Calculated properties

Within r²SCAN+rVV10, the band of the symmetric N-H stretch of weakly hydrogen-bonded NH2 bonded to Si (one mode per cell) at the reacting site before the step N-H* + SiMe3(NMe2) → N-SiMe3* + HNMe2 on amorphous Si3N4 with 4.3 NH2 and 4.3 NH per nm² (1.2 nm² cell) (remark: one small patch, and a learned potential made the glass) is found to have an avg. bond length (stretching bonds) of 1.017 Å, an interatomic force constant along the bond axis, from the Cartesian Hessian of 39.7 eV/Å² and a H···N hydrogen bond distance of 2.34 Å.

Within r²SCAN+rVV10, the band of the symmetric C-H stretch of CH3 bonded to O (2 modes per cell) at the reacting site after the step O-Hf(OMe)3* + H2O → O-Hf(OH)(OMe)2* + MeOH (earlier: Hf(OMe)4 monomer binds at O-H and loses OMe as MeOH) on α-cristobalite SiO2(101) with 4.9 single silanols per nm² (1.6 nm² cell) (remark: the product may have lower forms) is found to have an avg. bond length (stretching bonds) of 1.095 Å and an interatomic force constant along the bond axis, from the Cartesian Hessian of 29.1 eV/Å².

The band of the Si-H stretch of SiH bonded to three Si (one mode per cell) at the reacting site after the step BH3(g) → BH2* + H* (at two neighbouring top atoms (bare Si and bare Si)) on Si(111) surface with all other sites capped by H (in-plane cell area of 1.2 nm²) was studied in rev-vdW-DF2 (remark: the product may have lower forms), where its avg. bond length (stretching bonds) equals 1.508 Å.

The band of the Zn-O stretch of O bonded to Ga and Zn (mixed with the Ga-O stretch of O bonded to Ga and Zn; one mode per cell) at the reacting site after the step O-H* + O-ZnEt* → (O)2Zn* + C2H6 (earlier: ZnEt2 binds at O-H and loses Et as C2H6) on amorphous InGaZnO4 with 6.9 OH per nm² (1.2 nm² cell) was studied in rev-vdW-DF2 (remark: one small patch, and a learned potential made the glass; the product may have lower forms), where its avg. bond length (stretching bonds) equals 1.815 Å.

Within DFT-PBEsol, the band of the C-H stretch of CH bonded to two C and Mo (one mode per cell) at the reacting site before the step C5H5* + H* → CpH (earlier: CpH dissociates at a bond to H) on clean Mo(110) (in-plane cell area of 1.1 nm²) is found to have an avg. bond length (stretching bonds) of 1.091 Å.